Simulation summary

* clean α-Al₂O₃(0001), surface Al atom (bonded to 3 O, and to Cl of the adsorbate; 0.7 Å above the adsorbate-free surface's top heavy atom; one of 2 alike) beside reacted BCl3 (split into BCl2 (on Al and O) and Cl (on Al)), areal coverage of 0.73 per square nanometer: HSE06 ΔSCF on r2SCAN+rVV10 geometries (remark: its lab check passed, but had no case like this; its calibration, in a metal, may not carry over; other products may be lower) core-level Al 2p3/2 binding energy (from the vacuum level of the adsorbate-free surface, calibrated to one measured line) 78.59 eV
* adsorbate-free Al(111), surface Al atom (bonded to 7 Al, and to Cl and Hf of the adsorbate; 0.3 Å above the adsorbate-free surface's top heavy atom) beside intact adsorbed HfCl4, areal coverage of 0.91 per square nanometer: r2SCAN ΔSCF on r2SCAN+rVV10 geometries (remark: its lab check passed, but had no case like this) core-level Al 2p3/2 binding energy (from the Fermi level, calibrated to one measured line) 73.13 eV, core-level Al 2p3/2 binding-energy shift (relative to the substrate's own line) 0.48 eV, initial-state part of the Al 2p3/2 shift (relative to the substrate's own line) 0.47 eV, final-state (screening) part of the Al 2p3/2 shift (relative to the substrate's own line) 0.01 eV
* pristine NiAl(110), surface Al atom (bonded to 6 Ni and 2 Al, and to Cl of the adsorbate; 0.2 Å above the adsorbate-free surface's top heavy atom; one of 2 alike) beside intact adsorbed GaCl3, areal coverage of 1.08 per square nanometer: PBEsol ΔSCF on r2SCAN+rVV10 geometries (remark: its lab check passed, but had no case like this; its calibration, in a metal, may not carry over; at best metastable, as a reacted form is lower) core-level Al 2p3/2 binding energy (from the Fermi level, calibrated to one measured line) 72.95 eV
* pristine RuAl(110), surface Al atom (bonded to 6 Ru and 4 Al, and to Cl of the adsorbate; level with the adsorbate-free surface's top heavy atom) beside reacted BCl3 (split into BCl2 (on Ru) and Cl (on Al and Ru)), areal coverage of 1.00 per square nanometer: PBEsol ΔSCF on r2SCAN+rVV10 geometries (remark: its lab check passed, but had no case like this; its calibration, in a metal, may not carry over; other products may be lower) core-level Al 2p3/2 binding energy (from the Fermi level, calibrated to one measured line) 72.57 eV
* AlN(0001) slab with a mixed top termination of 75% Al–NH₂ and 25% Al–NH₃: r2SCAN ΔSCF on r2SCAN+rVV10 geometries (remark: its lab check passed, but had no case like this; the slab has an unscreened polarization field; its calibration, in a metal, may not carry over) core-level Al 2p3/2 binding energy (interior line, about 6 Å deep, from the vacuum level, calibrated to one measured line) 77.44 eV
* NH₂/NH-terminated β-Si₃N₄(0001) with 6.0 NH₂ nm⁻² and 6.0 NH nm⁻², Al atom (bonded to 3 C, and to N of the surface) of intact adsorbed AlMe3, areal coverage of 0.67 per square nanometer: r2SCAN ΔSCF on r2SCAN+rVV10 geometries (remark: its lab check passed, but had no case like this; its calibration, in a metal, may not carry over) core-level Al 2p3/2 binding energy (from the vacuum level of the adsorbate-free surface, calibrated to one measured line) 76.01 eV
* α-quartz SiO2(0001) with 9.7 geminal silanols per nm², Al atom (bonded to 3 Cl, and to O of the surface) of intact adsorbed AlCl3, coverage 0.70 per nm²: HSE06 ΔSCF on r2SCAN+rVV10 geometries (remark: its lab check passed, but had no case like this; its calibration, in a metal, may not carry over) core-level Al 2p3/2 binding energy (from the vacuum level of the adsorbate-free surface, calibrated to one measured line) 80.81 eV